Computed values

- free-standing (100) slab of tetragonal (P42/nmc) ZrO2 with 8 cation layers, indices referred to a 3.6 × 3.6 × 5.2 Å cell, 3 O adsorbed as peroxide per 37 Å² surface cell on each side: r²SCAN+rVV10 (remark: not checked against measurements; it may have no barrier to the lower form; rough, as the bare film leaves this phase; only metastable) reaction energy per O added to the bare film as a peroxide from O2 (negative if favourable) 0.578 eV
- a free-standing (111) film of 5 cation layers cut from polar orthorhombic (Pca21) Hf0.5Zr0.5O2, polar axis c, Hf and Zr in alternate planes, with 6 H2O taken up on each face per 45 Å² cell: r²SCAN+rVV10 (remark: this method missed its lab check; includes the effect of the field from its faces' net charge) integral adsorption energy per H2O, starting from the uncovered film (negative for exothermic uptake) -1.113 eV